Formula	Space group	System	Theory	Remark	Result
cubic Fe<sub>2</sub>NiPb	No. 216	-	r²SCAN-L	-	electronic density of states near the Fermi level (within about 0.2 eV) 0.514 states/eV per atom; mean magnitude of the group velocity on the Fermi surface 4.703 10⁵ m/s; spin polarization P close to the Fermi level -19.72 %; largest single-site spin moment (m<sub>max</sub>) 2.853 μB
Ti2TaBi	P4/mmm	-	r²SCAN	-	electronic density of states near the Fermi level (within about 0.2 eV) 0.764 states/eV per atom; mean magnitude of the group velocity on the Fermi surface 3.367 10⁵ m/s
Ti2GaN	R-3m	+2.25% shear strain between [1-100] and [0001]	TM	-	electronic density of states near the Fermi level (within about 0.2 eV) 0.406 states/eV per atom; mean magnitude of the group velocity on the Fermi surface 3.514 10⁵ m/s; E<sub>strained</sub> − E<sub>unstrained</sub> 2.414 meV atom⁻¹; τ 2.536 GPa
NbMo2	P4/nmm	-	OFR2	-	electronic density of states near the Fermi level (within about 0.2 eV) 0.534 states/eV per atom
HfNb2TaN4	P3m1	on the lattice of HfNb2VN4	HSE	-	electronic density of states near the Fermi level (within about 0.2 eV) 0.142 states/eV per atom
tetragonal MgTi<sub>2</sub>	No. 139	-	r²SCAN	-	electronic density of states near the Fermi level (within about 0.2 eV) 0.528 states/eV per atom; mean magnitude of the group velocity on the Fermi surface 2.763 10⁵ m/s
cubic InIr<sub>2</sub>Zr	No. 225	-	PBEsol+SOC	-	electronic density of states near the Fermi level (within about 0.2 eV) 0.886 states/eV per atom; mean magnitude of the group velocity on the Fermi surface 2.891 10⁵ m/s
cubic CoIr<sub>3</sub>	No. 221	-	LDA+SOC	-	electronic density of states near the Fermi level (within about 0.2 eV) 1.358 states/eV per atom
monoclinic Ag<sub>3</sub>Hg<sub>2</sub>	No. 12	-	r²SCAN+D3(BJ)+SOC	-	electronic density of states near the Fermi level (within about 0.2 eV) 0.256 states/eV per atom
D022 Al<sub>3</sub>Ti	No. 139	-	LDA	-	electronic density of states near the Fermi level (within about 0.2 eV) 0.426 states/eV per atom; mean magnitude of the group velocity on the Fermi surface 4.666 10⁵ m/s
Sc3AgGa2	P4/mmm	-	rev-vdW-DF2	-	electronic density of states near the Fermi level (within about 0.2 eV) 0.798 states/eV per atom
tetragonal GaPd<sub>2</sub>Pt	No. 123	-	r²SCAN+SOC	-	electronic density of states near the Fermi level (within about 0.2 eV) 0.793 states/eV per atom; mean magnitude of the group velocity on the Fermi surface 3.274 10⁵ m/s
tetragonal Mn<sub>2</sub>NiSi	No. 123	-	PBEsol+SOC	-	electronic density of states near the Fermi level (within about 0.2 eV) 0.921 states/eV per atom; largest single-site spin moment (m<sub>max</sub>) 1.862 μB; largest orbital moment magnitude on any atom 0.011 μB
orthorhombic ordered Hf<sub>0.5</sub>Ti<sub>0.5</sub>Nb<sub>4</sub>	No. 65	+3% (010) biaxial strain	GGA-PBEsol	-	electronic density of states near the Fermi level (within about 0.2 eV) 1.483 states/eV per atom; average in-plane stress (tensile positive) 2.747 GPa
tetragonal IrNiW<sub>2</sub>	No. 123	-	LDA	-	electronic density of states near the Fermi level (within about 0.2 eV) 0.577 states/eV per atom; mean magnitude of the group velocity on the Fermi surface 4.680 10⁵ m/s
TaPt2S2Se4	P3m1	-	r²SCAN+rVV10	-	electronic density of states near the Fermi level (within about 0.2 eV) 0.259 states/eV per atom
cubic BaKO<sub>6</sub>V<sub>2</sub>	No. 225	lattice fixed to that of KBaTa<sub>2</sub>O<sub>6</sub>	GGA-PBEsol	-	electronic density of states near the Fermi level (within about 0.2 eV) 0.271 states/eV per atom; largest single-site spin moment (m<sub>max</sub>) 0.000 μB
HfZrMoCu	P4mm	-	HISS	-	electronic density of states near the Fermi level (within about 0.2 eV) 0.687 states/eV per atom; mean magnitude of the group velocity on the Fermi surface 4.745 10⁵ m/s
tetragonal LuRuSn	No. 129	-	rev-vdW-DF2	-	electronic density of states near the Fermi level (within about 0.2 eV) 0.680 states/eV per atom
Mg3CuAg2	P4/mmm	-	r²SCAN	-	electronic density of states near the Fermi level (within about 0.2 eV) 0.300 states/eV per atom; intraband plasma frequency ω<sub>p</sub> (isotropic average) 8.322 eV; Drude plasma frequency for light polarized in the basal plane 8.428 eV; ω<sub>p</sub> ∥ c 8.105 eV; ρ × λ (directional average) 9.284 10⁻¹⁶ Ω m²; ρλ perpendicular to the c-axis 8.958 10⁻¹⁶ Ω m²
VIr5	P4/mmm	on the lattice of VPt5	LDA	-	electronic density of states near the Fermi level (within about 0.2 eV) 0.982 states/eV per atom
hexagonal GeMg<sub>2</sub>	No. 189	-	GGA-PBEsol	-	electronic density of states near the Fermi level (within about 0.2 eV) 0.235 states/eV per atom
tetragonal Ga<sub>2</sub>OY<sub>4</sub>	No. 139	-	OFR2	doubtful: the average over energy may be far from the value at the Fermi level itself, and can even change the other way	electronic density of states near the Fermi level (within about 0.2 eV) 0.440 states/eV per atom
tetragonal GaGe<sub>2</sub>Zr	No. 139	-	HSE	-	electronic density of states near the Fermi level (within about 0.2 eV) 0.483 states/eV per atom; mean magnitude of the group velocity on the Fermi surface 5.736 10⁵ m/s
Sn2CGe	P63mc	-1.2% biaxial strain in the (10-10) plane	HSE	-	electronic density of states near the Fermi level (within about 0.2 eV) 0.106 states/eV per atom; E<sub>strained</sub> − E<sub>unstrained</sub> 3.092 meV atom⁻¹; average in-plane stress (tensile positive) -1.979 GPa
hexagonal CGaNbTi	No. 187	-	LDA (VWN)	-	electronic density of states near the Fermi level (within about 0.2 eV) 0.315 states/eV per atom
hexagonal B<sub>3</sub>Rh<sub>2</sub>	No. 194	-	LDA	-	electronic density of states near the Fermi level (within about 0.2 eV) 0.446 states/eV per atom
orthorhombic NiTe<sub>5</sub>	No. 65	at 1.5 gigapascals	rVV10	-	electronic density of states near the Fermi level (within about 0.2 eV) 0.502 states/eV per atom
AlB2-type Si<sub>2</sub>Y	-	shear strain of +3.6% between the [0001] and [1-100] directions	MN15-L	-	electronic density of states near the Fermi level (within about 0.2 eV) 0.575 states/eV per atom; mean magnitude of the group velocity on the Fermi surface 7.044 10⁵ m/s
orthorhombic NbPd<sub>2</sub>	No. 71	-	GGA-PBEsol	-	electronic density of states near the Fermi level (within about 0.2 eV) 0.609 states/eV per atom; mean magnitude of the group velocity on the Fermi surface 5.575 10⁵ m/s
tetragonal Pd<sub>5</sub>Ti<sub>3</sub>	No. 123	+3% (001) biaxial strain	HSE	-	electronic density of states near the Fermi level (within about 0.2 eV) 0.406 states/eV per atom; E<sub>strained</sub> − E<sub>unstrained</sub> 21.71 meV atom⁻¹; average in-plane stress (tensile positive) 7.537 GPa
orthorhombic AgO<sub>2</sub>Pd	No. 47	+2% (001) biaxial strain	HSE	-	electronic density of states near the Fermi level (within about 0.2 eV) 0.201 states/eV per atom; mean magnitude of the group velocity on the Fermi surface 5.117 10⁵ m/s; E<sub>strained</sub> − E<sub>unstrained</sub> 6.289 meV atom⁻¹; average in-plane stress (tensile positive) 3.698 GPa